Calculated properties

At the PBE+D3(BJ) level, LaOBiS2 (P4/nmm) shows a lowest ω_opt(Γ) (< 0 if imaginary) of 14.59 1/cm.
According to LDA, Ni2AlSe2 (I4/mmm, No. 139) (remark: doubtful: it relaxed to a cell whose proportions differ from the given one's by over 8%) has a ΔEf of 0.0 eV per atom.
At the LDA level, InTe (Fm-3m) (remark: without LO-TO splitting) shows a maximum zone-center phonon frequency (no LO-TO splitting) of 93 1/cm.
At the PW91 level, body-centered tetragonal ZnO (+1% biaxial strain in the (001) plane) shows a ΔE vs. the undeformed cell of 0.701 meV atom⁻¹ and a mean in-plane stress (negative in compression) of 1.069 GPa.
At the LDA level, Ni3Au3Sn2 (Pm, No. 6) (on the lattice of Ni3Cu3Sn2) shows a D(E) averaged from about 0.2 eV below to about 0.2 eV above EF of 0.428 states/eV per atom.
According to revTPSS, PbCdSSe (R3m, No. 160) has an electron effective mass of 0.22 m_e.
According to MACE-MPA-0 (machine-learned potential), ordered Si0.5Ge0.5 (Cm, No. 8) (-1.6% biaxial strain in the (010) plane) has a volume per atom of 21 Å3/atom.
According to PBEsol, AlWCP (P3m1, No. 156) has a ΔEf of 0.2 eV per atom.
At the PBE level, Sr2HfPbO6 (Pmm2) shows an orientationally averaged effective hole mass (harmonic average) of 1.397 m_e.
At the r2SCAN level, PtAl (R-3m, No. 166) shows a bulk modulus K of 192 GPa.
At the r2SCAN level, ordered Ba0.5Sr0.5ZrO3 (Cmcm, No. 63) (-1.6% biaxial strain in the (001) plane) (remark: doubtful) shows an orientationally averaged effective hole mass (harmonic average) of 1.988 m_e.
At the rev-vdW-DF2 level, WSnS4 (P-6m2, No. 187) shows a cell length a of 3.379 angstrom, a cell parameter along the c axis of 12.17 angstrom, a ρ_calc of 5.945 g/cm^3 and an average nearest-neighbor distance of 2.511 angstrom.
At the rSCAN level, TiO2 (P3121, No. 152) (-0.5% uniaxial strain along [0001]) shows an electron effective mass of 1.22 m_e. Measurements on unstrained TiO2 (anatase, I41/amd) find an electron mass of 1 m_e (approximate).
According to HSE03, GeO2 (I41/amd, No. 141) has a theoretical direct band gap of 5.011 eV. Measurements on GeO2 (rutile, P42/mnm) find an optical gap of 5.35 eV (direct-allowed transition).
At the PBE level, FePtNi6 (Fm-3m, No. 225) shows a volume per atom of 12 Å3/atom.
According to PBE, H4MgO2BrCl (Cm, No. 8) (on the lattice of H4MnO2BrCl) (remark: doubtful) has an orientationally averaged effective hole mass (harmonic average) of 1.554 m_e.